Crystal, Case, Functional, Remark, Result
H3PO4-assisted hydrolysis of the Si–N bond in the silicon nitride cluster model Si(NH2)2F-NH2 in aqueous solution, "with 3 extra explicit water molecules and 1 M etchant, via an associative route", LC-ωPBE-D3(BJ)/SMD//B3LYP-D4, this method missed its lab check, "G(TS3, 2 H transfers) − ΣG(isolated reactants) at 25 °C -42.9 kJ/mol; ΔG of adduct intermediate IM4 with respect to the separate reactants at 25 °C -51.1 kJ/mol; Gibbs energy of the fourth transition state relative to the separated reactants (Si-O forms and H transfer, 25 °C) -25.9 kJ/mol; free-energy difference at 25 °C (fifth intermediate, an adduct, minus separated reactants) -112.1 kJ/mol; relative free energy ΔG of the Si–N bond-breaking transition state TS5 at 25 °C (separated reactants taken as zero) -64.7 kJ/mol; ΔG(separated reactants → product complex) at 25 °C -113.6 kJ/mol"
aqueous-phase Si–H bond breaking induced by OH⁻ in the SiH(GeH3)2–H cluster representing SiGe, "with 3 extra explicit water molecules and 1 M etchant, via an associative route", DLPNO-CCSD(T)/CBS//B3LYP-D4 plus ωB97M-V/SMD solvation, "this method missed its lab check; in ωB97M-V/SMD it lies below a neighboring minimum, so is no barrier from that side", "relative Gibbs energy of the third transition state (hydrogen transfer, 25 °C, separated reactants = 0) 63.6 kJ/mol"
Br2-induced oxidation in water of the Ga–As linkage in a GaCl2(H2O)–AsH2 cluster representing GaAs, "explicit solvation by 3 extra waters, 1 molar etchant, oxidation in more than one elementary step", ωB97M-V/SMD//B3LYP-D4, "this method missed its lab check; no saddle was found, so a constrained structure stands in for it; includes the metal's uptake of water; the metal may hold too few waters", Gibbs energy at 25 °C of the third activated complex (formation of the As–Br bond and transfer of hydrogen) taking the separated reactants as zero -76.3 kJ/mol
reaction of HCl with GeF3–OSiH3 (model compound for oxidized SiGe) that cleaves the Ge–O linkage in aqueous solution, "with 3 extra water molecules treated explicitly, 1 mol L⁻¹ preassembled etchant, via an associative pathway", PBE0-D3(BJ)/SMD//B3LYP-D4, "this method missed its lab check; in ωB97M-V/SMD it lies below a neighboring minimum, so is no barrier from that side", "relative Gibbs energy of the third transition state (hydrogen transfer, 25 °C, separated reactants = 0) -30.9 kJ/mol; G_rel of the 4th TS (H transfer, 25 °C, zero at separated reactants) -15.0 kJ/mol"
Si–Si bond rupture in aqueous medium with HF2⁻ as the etching species (silicon represented by the cluster SiH2F–SiH3), "with 3 extra explicit water molecules and 1 M etchant, via an associative route", DLPNO-CCSD(T)/CBS//B3LYP-D4 plus ωB97M-V/SMD solvation, "this method missed its lab check; in ωB97M-V/SMD it lies below a neighboring minimum, so is no barrier from that side", Gibbs energy at 25 °C of the third activated complex (formation of the Si–F bond and transfer of hydrogen) taking the separated reactants as zero 67.2 kJ/mol; Gibbs free energy change at 25 °C from the separated reactants to transition state 4 (in which 2 H transfers occur) 49.1 kJ/mol
H3PO4-aided Si-O hydrolysis step in aqueous etching of Hf silicate (cluster model Si(OH)3-OHf(OH)3), "with 3 extra explicit water molecules and 1 M etchant, via an associative route", PBE0-D3(BJ)/SMD//B3LYP-D4, "this method missed its lab check; in ωB97M-V/SMD it lies below a neighboring minimum, so is no barrier from that side; includes the metal's uptake of water; the metal may hold too few waters; forms with a further bridge, which can be much lower, were left out", Gibbs energy ΔG of the Si–O bond-breaking transition state TS3 at 25 °C referenced to infinitely separated reactants 11.0 kJ/mol
the aqueous cleavage of the Si-Si bond of SiH2-SiH2 in the ring SiH2(SiH2)3 (a cluster model of amorphous silicon) by HF2⁻, "3 further explicit waters, etchant at 1 mol/L, associative path", PBE0-D3(BJ)/SMD//B3LYP-D4, "this method missed its lab check; no saddle was found, so a constrained structure stands in for it", G(TS3) − G(separated reactants) at 25 °C for forming the Si–F bond with 2 H transfers 49.5 kJ/mol
"aqueous cleavage of the Ga-O bond of Ga(OH)2(H2O)-OZn(OH)(H2O)2 (a cluster model of an oxide of In, Ga, Zn or Sn, such as IGZO or ITO) by oxalic acid", "with 3 extra explicit water molecules and 1 M etchant, route where the new group first attaches to the metal", LC-ωPBE-D3(BJ)/SMD//B3LYP-D4, "this method missed its lab check; in ωB97M-V/SMD it lies below a neighboring minimum, so is no barrier from that side; includes the metal's uptake of water; the metal may hold too few waters; forms with a further bridge, which can be much lower, were left out", "relative Gibbs energy of the third transition state (hydrogen transfer, 25 °C, separated reactants = 0) -39.1 kJ/mol"
rupture of the Si–N linkage of Si(NH2)(OH)2–NH2 (a molecular model of silicon nitride) on reaction with the F⁻ ion in water, "with 3 extra explicit water molecules and 1 M etchant, via an associative route", DLPNO-CCSD(T)/CBS//B3LYP-D4 plus ωB97M-V/SMD solvation, "this method missed its lab check; in ωB97M-V/SMD it lies below a neighboring minimum, so is no barrier from that side", "relative Gibbs energy of the third transition state (hydrogen transfer, 25 °C, separated reactants = 0) 34.3 kJ/mol"
"aqueous cleavage of the Ge-Ge bond of Ge(OH)2-Ge on an edge of a ten-atom cage cut from germanium and capped with H, as on a (100) face (a cluster model of germanium) by HF", "with 3 extra explicit water molecules and 1 M etchant, via an associative route", r2SCAN-D4/SMD//B3LYP-D4, "this method missed its lab check; in ωB97M-V/SMD it lies below a neighboring minimum, so is no barrier from that side", "relative Gibbs energy of the third transition state (hydrogen transfer, 25 °C, separated reactants = 0) 105.2 kJ/mol; G_rel of the 4th TS (H transfer, 25 °C, zero at separated reactants) 105.9 kJ/mol"
aqueous cleavage of the Si-N bond of Si(NH2)3-NHSiH3 (a cluster model of silicon nitride) by water (helped by NH4⁺), "with 3 extra explicit water molecules and 1 M etchant, via an associative route", LC-ωPBE-D3(BJ)/SMD//B3LYP-D4, "this method missed its lab check; in ωB97M-V/SMD it lies below a neighboring minimum, so is no barrier from that side", "relative Gibbs energy of the third transition state (hydrogen transfer, 25 °C, separated reactants = 0) -25.3 kJ/mol"
Si-C hydrolysis step in acidic wet etching of low-k OSG (modeled by the SiF3-CH3 cluster) with aqueous H3O⁺, "with 3 extra explicit water molecules and 1 M etchant, via an associative route", ωB97M-V/SMD//B3LYP-D4, "this method missed its lab check; in ωB97M-V/SMD it lies below a neighboring minimum, so is no barrier from that side; probably too high, as the hydronium must stay beside the bond", Gibbs energy ΔG of the Si–O bond-breaking transition state TS3 at 25 °C referenced to infinitely separated reactants 93.6 kJ/mol
OH⁻ attack on the germanium model cluster GeH(GeH3)F-H in water with cleavage of the Ge–H bond, "with 3 extra explicit water molecules and 1 M etchant, via an associative route", PBE0-D3(BJ)/SMD//B3LYP-D4, "this method missed its lab check; in ωB97M-V/SMD it lies below a neighboring minimum, so is no barrier from that side", "relative Gibbs energy of the third transition state (hydrogen transfer, 25 °C, separated reactants = 0) 85.9 kJ/mol"
the aqueous cleavage of the Ge-O bond of GeCl2(OH)-OGeH3 (a cluster model of GeO2) by HF, "3 further explicit waters, etchant at 1 mol/L, associative path", PBE0-D3(BJ)/SMD//B3LYP-D4, this method missed its lab check; the vibrations don't confirm a saddle, Gibbs energy ΔG of the Ge–O bond-breaking transition state TS3 at 25 °C referenced to infinitely separated reactants 41.6 kJ/mol
In–As bond cleavage in InCl2(H2O)-AsH2 (a cluster model of InAs) by HF in aqueous solution, "with 3 extra explicit water molecules and 1 M etchant, route where the new group first attaches to the metal", r2SCAN-D4/SMD//B3LYP-D4, this method missed its lab check; the vibrations don't confirm a saddle; includes the metal's uptake of water; the metal may hold too few waters, Gibbs energy ΔG of the In–As bond-breaking transition state TS3 at 25 °C referenced to infinitely separated reactants 38.3 kJ/mol
Ga–P bond cleavage in Ga(OH)2(H2O)-PH2 (a cluster model of GaP) by HF in aqueous solution, "with 3 extra explicit water molecules and 1 M etchant, route where the new group first attaches to the metal", PBE0-D3(BJ)/SMD//B3LYP-D4, "this method missed its lab check; in ωB97M-V/SMD it lies below a neighboring minimum, so is no barrier from that side; includes the metal's uptake of water; the metal may hold too few waters", Gibbs energy ΔG of the Ga–P bond-breaking transition state TS3 at 25 °C referenced to infinitely separated reactants -9.8 kJ/mol
aqueous-phase Si–H bond breaking induced by OH⁻ in the Si(GeH3)F2–H cluster representing SiGe, "with 3 extra explicit water molecules and 1 M etchant, via an associative route", DLPNO-CCSD(T)/CBS//B3LYP-D4 plus ωB97M-V/SMD solvation, "this method missed its lab check; in ωB97M-V/SMD it lies below a neighboring minimum, so is no barrier from that side", "G(TS3, 2 H transfers) − ΣG(isolated reactants) at 25 °C 23.7 kJ/mol"
Si–Ge bond cleavage in Si(GeH3)(OH)2-GeH3 (a cluster model of SiGe) by HF in aqueous solution, "with 3 extra explicit water molecules and 1 M etchant, via an associative route", ωB97M-V/SMD//B3LYP-D4, "this method missed its lab check; in ωB97M-V/SMD it lies below a neighboring minimum, so is no barrier from that side", "relative Gibbs energy of the third transition state (hydrogen transfer, 25 °C, separated reactants = 0) 33.0 kJ/mol"
the aqueous cleavage of the Si-N bond of Si(OSiH3)3-NHSiH3 (a cluster model of silicon oxynitride) by OH⁻, "3 further explicit waters, etchant at 1 mol/L, associative path", r2SCAN-D4/SMD//B3LYP-D4, "this method missed its lab check; in ωB97M-V/SMD it lies below a neighboring minimum, so is no barrier from that side", "relative Gibbs energy of TS3 (Si-N scission and H transfer, 25 °C, separated reactants = 0) 12.3 kJ/mol"
hydrolysis of the Si–O bond in SiH2(OSiH3)–OSiH3 (hydrogen silsesquioxane cluster model) in water, "associative pathway in pure water, 3 extra explicit H2O", DLPNO-CCSD(T)/CBS//B3LYP-D4 plus ωB97M-V/SMD solvation, "this method missed its lab check; in ωB97M-V/SMD it lies below a neighboring minimum, so is no barrier from that side", "relative Gibbs energy of TS3 (Si-O scission and H transfer, 25 °C, separated reactants = 0) 79.0 kJ/mol"
aqueous cleavage of the Ge-Ge bond of Ge(GeH3)(OH)2-GeH3 (a cluster model of germanium) by HF with H3O⁺, "with 3 extra water molecules treated explicitly, 1 mol L⁻¹ preassembled etchant, via an associative pathway", r2SCAN-D4/SMD//B3LYP-D4, "this method missed its lab check; in ωB97M-V/SMD it lies below a neighboring minimum, so is no barrier from that side", "G(TS3, 2 H transfers) − ΣG(isolated reactants) at 25 °C 119.1 kJ/mol"
"reaction SiH2(OH)-Si(SiH3)3 + HF (Si-Si cleavage, aqueous, Si cluster model)", "with 3 extra explicit water molecules and 1 M etchant, via an associative route", ωB97M-V/SMD//B3LYP-D4, "this method missed its lab check; in ωB97M-V/SMD it lies below a neighboring minimum, so is no barrier from that side", "relative Gibbs energy of the third transition state (hydrogen transfer, 25 °C, separated reactants = 0) 36.5 kJ/mol"
the aqueous cleavage of the Si-N bond of Si(OH)3-NH2 (a cluster model of silicon nitride) by F⁻, "2 further explicit waters, etchant at 1 mol/L, associative path", ωB97M-V/SMD//B3LYP-D4, "this method missed its lab check; in ωB97M-V/SMD it lies below a neighboring minimum, so is no barrier from that side", "relative Gibbs energy of the third transition state (hydrogen transfer, 25 °C, separated reactants = 0) 18.7 kJ/mol"
aqueous oxidation of the Si-P bond of SiH2(OH)-PH2 (a cluster model of phosphorus-doped silicon) by peracetic acid, "explicit solvation by 3 extra waters, 1 molar etchant, oxidation in more than one elementary step", ωB97M-V/SMD//B3LYP-D4, "this method missed its lab check; no saddle was found, so a constrained structure stands in for it", "relative Gibbs energy of TS3 (Si-O scission and H transfer, 25 °C, separated reactants = 0) -260.1 kJ/mol"